Simulation summary

| Compound | Case | Method | Remark | log10 of the forward rate constant from the adsorbed state (s⁻¹) at 250 °C |
|---|---|---|---|---|
| amorphous SiO2 with 4.1 OH per nm² | reaction Ru(acac)2(CO)2 → Ru(acac)2(CO)* + CO (Ru(acac)2(CO)2 = bis(acetylacetonato)dicarbonylruthenium), 1.45 nm² cell, gas at 10 Pa | transition-state theory on rev-vdW-DF2//r2SCAN+rVV10 | this method missed its lab check on sticking probabilities; one patch of a glass that a learned potential made; the slab has a lower form; with estimated vibrations | -7.4 |